{"compound": "Hf1 O8 Si2 Ti1", "space_group": "C222, No. 21", "method": "DD-PBE0", "computed band gap [eV]": 4.76}
{"compound": "Ba1 Mn1 O1 S1", "space_group": "P2_1/m, No. 11", "system": "+1% biaxial strain in the (010) plane", "method": "r2SCAN meta-GGA", "net moment [μB/atom]": 0.00}